## bare C54-TiSi$_2$(001) slab, inhibitor layer of bis(dimethylamino)dimethylsilane (bound by SiMe2(NMe2)2 → SiC4H12N* + C2H6N*), 1.57 nm² periodic slab model
optB88-vdW//r2SCAN+rVV10 results
remark: r2SCAN+rVV10 missed its lab check on layers' densities and losses; the slab has a lower form
reaction energy per added molecule (from 0 to 0.6 per nm²): -2.21 eV
reaction energy per added molecule (from 0.6 to 1.3 per nm²): -2.20 eV
reaction energy per added molecule (from 1.3 to 1.9 per nm²): 0.59 eV

## electron-induced ion-pair dissociation of gaseous Mo(C$_2$H$_4$)(CO) into C$_2$H$_4$⁺ and Mo(CO)⁻
CCSD(T)//ωB97X-D3(BJ) results
remark: not checked against measurements; a ground state's spin is unsure
thermochemical threshold energy at 0 K: 10.97 eV

## amorphous indium gallium zinc oxide with an atomic ratio of In:Ga:Zn = 4:2:3, O atom (bonded to 3 In and 1 Zn; 3.16 Å from the defect) at an O vacancy holding one H (charge +1; as H on metal; the missing O was bonded to 3 In; nearest metals In at 2.0 Å, In at 2.2 Å, In at 2.2 Å, Ga at 3.0 Å and Zn at 3.1 Å)
LAK on r2SCAN geometries results
remark: such values missed their lab check; a learned potential made the glass
quadrupole coupling C_Q of ¹⁷O: -3.71 MHz

## reaction SiCl* + H* → HCl* + Si* on Si-terminated ZrSi2(021) (axes c < a < b)
rev-vdW-DF2 results
Si-Cl distance in the transition state (breaking bond): 2.64 Å
Cl-H distance in the transition state (forming bond): 1.49 Å
magnitude of the transition state's imaginary frequency (rigid slab): 404 cm-1
net Bader charge on the adsorbate in the transition state: -0.30 e
zero-point correction to the forward barrier: -0.09 eV